Q: What does PBE+D3(BJ) give for FeB-type LaSi (010) (film thickness 5.9 Å)?
A: The density of states within about 0.2 eV of the Fermi level is 1.067 states/eV per atom.

Q: What does LDA give for NiTiSi2 (100) [Pmn21] (film thickness 5.7 Å)?
A: The density of states within about 0.2 eV of the Fermi level is 0.719 states/eV per atom.

Q: What does PBEsol give for rocksalt TiC (001) (film thickness 12.9 Å)?
A: The density of states within about 0.2 eV of the Fermi level is 0.143 states/eV per atom.

Task: estimate the PBE result for Co5Fe2 (100) [C2/m] (film thickness 7.9 Å).
Answer: density of states within about 0.2 eV of the Fermi level 1.194 states/eV per atom, spin polarisation near the Fermi level -72.71 % and largest spin moment on one atom 2.921 μB

Q: What does PBEsol give for PtHfSi2 (100) [Pmn21] (film thickness 8.2 Å)?
A: The density of states within about 0.2 eV of the Fermi level is 0.389 states/eV per atom.

Q: What does r2SCAN+rVV10 give for a sheet of TaTi2Se6 [C2/m] (1 layer)?
A: The density of states within about 0.2 eV of the Fermi level is 0.420 states/eV per atom.

Task: estimate the PBE result for ordered Hf0.5Zr0.5Ge (100) [Pmmn] (film thickness 4.0 Å).
Answer: density of states within about 0.2 eV of the Fermi level 0.996 states/eV per atom

Q: What does PBE give for the (010) surface of CoPdAs [Pnma] (7.4 Å film)?
A: The density of states within about 0.2 eV of the Fermi level is 0.728 states/eV per atom.

Q: What does PBEsol give for FeMnB2 [Pmn21]?
A: The density of states within about 0.2 eV of the Fermi level is 0.544 states/eV per atom, the spin polarisation near the Fermi level is -51.41 %, the shear modulus (Hill average) is 176.1 GPa, the Young's modulus (Hill average) is 441.9 GPa and the largest spin moment on one atom is 1.614 μB.

Task: estimate the AM05 result for MoHfN2 (11-20) [P-6m2] (film thickness 7.2 Å) (remark: doubtful).
Answer: density of states within about 0.2 eV of the Fermi level 0.332 states/eV per atom

Q: What does vdW-DF2 give for a (100) film of MnAlGe (about 10 Å thick, with Cr for the outermost Mn)?
A: The density of states within about 0.2 eV of the Fermi level is 0.538 states/eV per atom, the spin polarisation near the Fermi level is -9.34 % and the largest spin moment on one atom is 2.818 μB.

Task: estimate the PBE+D3(BJ) result for Ga2MnS4 [R3m].
Answer: density of states within about 0.2 eV of the Fermi level 0.270 states/eV per atom, spin polarisation near the Fermi level 0.17 % and largest spin moment on one atom 3.900 μB